Simulation summary

Crystal	Theory	Ideal work of separation [J m-2]	Shortest interfacial contact distance [Å]	Interface dipole potential [eV]
cubic BaF2 (111) on a cubic ZnS (111)A substrate, lattice match 2	r²SCAN+rVV10	0.591	2.15	-1.24